At the DFT-PBE level, rhombohedral PtBiSb [R3] ((0001)-plane biaxial strain: -1%) shows an electronic density of states near the Fermi level (within about 0.4 eV) of 0.320 states/eV per atom, an energy relative to the unstrained structure of 1.848 meV per atom and an avg. in-plane stress (+ = tension) of -1.307 GPa. At the DFT-PBEsol level, tetragonal KEuHfNbO6 [P4/nmm] shows an electronic density of states near the Fermi level (within about 0.4 eV) of 0.336 states/eV per atom, a spin polarization around the Fermi energy of 74.04 %, a maximum spin magnetic moment on a single atom of 6.675 Bohr magnetons and an energy relative to the F-43m ordering of 12.32 meV per atom. According to DFT-PBE, triclinic CuMnRh2F12 [P-1] (remark: not the ground state) has an electronic density of states near the Fermi level (within about 0.4 eV) of 0.535 states/eV per atom, a spin polarization around the Fermi energy of 4.02 % and a maximum spin magnetic moment on a single atom of 2.637 Bohr magnetons. According to DFT-PBEsol, monoclinic InVSe4 [P21/c] (+1% [010] uniaxial strain, lateral dimensions fixed) has an electronic density of states near the Fermi level (within about 0.4 eV) of 0.535 states/eV per atom, a spin polarization around the Fermi energy of 14.31 %, a maximum spin magnetic moment on a single atom of 1.486 Bohr magnetons, an energy relative to the unstrained structure of 0.854 meV per atom and a uniaxial stress (tension positive) of 1.342 GPa. According to DFT-PBE, tetragonal Ta5Ge3 [I4/mcm] ((001)-plane biaxial strain: +3.6%) has an electronic density of states near the Fermi level (within about 0.4 eV) of 0.409 states/eV per atom. According to DFT-PBE, Sn4C9Si3 [P3m1] has an electronic density of states near the Fermi level (within about 0.4 eV) of 0.168 states/eV per atom. At the PBE+D3(BJ) level, trigonal TaWSe2Te2 [P3m1] (biaxially strained by +1.5% in the (0001) plane, cell otherwise fixed) (remark: doubtful) shows an electronic density of states near the Fermi level (within about 0.4 eV) of 0.442 states/eV per atom. According to DFT (LDA), monoclinic TiMoGe4 [P2/c] has an electronic density of states near the Fermi level (within about 0.4 eV) of 0.476 states/eV per atom. According to r2SCAN+rVV10, trigonal Sn2S2SeTe [P3m1] (P3m1-type order, 40% pairs of dissimilar atoms) has an electronic density of states near the Fermi level (within about 0.4 eV) of 0.211 states/eV per atom. At the DFT-PBEsol level, orthorhombic RuCo2NiSi8 [Cmmm] ((001)-plane biaxial strain: -1%) shows an electronic density of states near the Fermi level (within about 0.4 eV) of 0.324 states/eV per atom, an energy relative to the unstrained structure of 2.251 meV per atom and an avg. in-plane stress (+ = tension) of -2.882 GPa. At the DFT-PBEsol level, tetragonal La5Si3 [I4/mcm] (+2.4% shear, axes [100] and [001]) shows an electronic density of states near the Fermi level (within about 0.4 eV) of 0.951 states/eV per atom, an energy relative to the unstrained structure of 1.459 meV per atom and a shear stress of 0.746 GPa. According to WC, trigonal Ti8Al4CN3 [P-3m1] has an electronic density of states near the Fermi level (within about 0.4 eV) of 0.444 states/eV per atom.